r²SCAN+rVV10 predicts that the reaction Si-N + HCl → Si-Cl + H-N of one molecule with one Si-N bond in non-crystalline Si2N2O (one typical site, r(Si–N) = 1.76 Å, CN of attacked Si = 1 O + 3 N, CN of leaving N = 3 Si, θ(Si–N–Si) = 134°, 139° from the reacting bond) (remark: not checked against measurements; a learned potential made the glass) has an E(pre-reaction complex) − E(empty glass) − E(free molecule) of 2.31 eV.

r²SCAN on r²SCAN+rVV10 geometries gives the reaction Si-O + H2S → Si-SH + H-O of one molecule with one Si-O bond in phosphosilicate glass (PSG) with P:Si = 1:8 (Si32P4O74 model) (one typical bond, r = 1.61 Å, θ(Si–O–Si) = 158°, nearest neighbors of attacked Si: 4 O, of leaving O: 2 Si) (remark: not checked against measurements; the glass is a bond-switching model) an E(pre-reaction complex) − E(empty glass) − E(free molecule) of 0.12 eV.

r²SCAN on r²SCAN+rVV10 geometries predicts that the reaction S-S + HCl → S-Cl + H-S of one molecule with one S-S bond in non-crystalline GeS2 (at one 2.06 Å bond picked for a low transition state, with the attacked S bonded to 1 S and 1 Ge, and the leaving S to 2 S at an angle of 107° to the bond) (remark: not checked against measurements; a learned potential made the glass) has an E(pre-reaction complex) − E(empty glass) − E(free molecule) of 0.10 eV.

r²SCAN on r²SCAN+rVV10 geometries gives the reaction Ca-O + NH3 → Ca-NH2 + H-O of one molecule with one Ca-O bond in non-crystalline CaMgSi2O6 (one site picked for a low TS, d(Ca–O) = 2.38 Å, CN(attacked Ca) = 5 O, CN(leaving O) = 1 Si + 3 Ca, angles to the bond at O = 112°, 118°, 136°) (remark: not checked against measurements; a learned potential made the glass; other bonds change too; the search is unsure in glasses with a metal) an E(pre-reaction complex) − E(empty glass) − E(free molecule) of 0.25 eV.